Computed values

When the aqueous VO(OH)2-OVO(OH)2 + HCl reaction (V–O cleavage, V2O5 cluster model) (3 further explicit waters, etchant at 1 mol/L, its parts already together, a path on which the metal first binds the new group) is calculated with r2SCAN-D4/SMD//B3LYP-D4 (remark: this method missed its lab check; includes the metal's uptake of water; the metal may hold too few waters; forms with a further bridge, which can be much lower, were left out), the ΔG_TS1 relative to the sum of the isolated reactants (V–Cl bond making, T = 25 °C) is 41.7 kJ/mol, the ΔG for forming the first intermediate, with the bond unbroken and a new non-water ligand on the metal, from the separate reactants at 25 °C is -4.9 kJ/mol, the free energy of the hydrogen-transfer transition state TS2 with respect to the isolated reactants at 25 °C is 37.0 kJ/mol, the relative free energy of the bond-intact second intermediate bearing a new non-aqua ligand on the metal (25 °C, sum of isolated reactants set to zero) is 37.3 kJ/mol and the ΔG(TS3, V–O cleavage) vs. separated reactants at 25 °C is 50.9 kJ/mol.
We ran LC-ωPBE-D3(BJ)/SMD//B3LYP-D4 on the aqueous oxidation of the In-Sb bond of InCl2(H2O)-SbH2 (a cluster model of InSb) by H2O2 (3 further explicit waters, etchant at 1 mol/L, multistep oxidation) (remark: this method missed its lab check; includes the metal's uptake of water; the metal may hold too few waters) and found that its Gibbs energy change at 25 °C on going from the separated reactants to transition state 1 (In-O formation accompanied by 2 H transfers) is 63.6 kJ/mol, its G(intermediate) − G(separated reactants) at 25 °C (bond intact, new non-aqua ligand on the metal) is 37.9 kJ/mol and its relative Gibbs energy of TS2 at 25 °C (forming Sb–O, breaking In–Sb and O–O, separated reactants = 0) is 141.0 kJ/mol.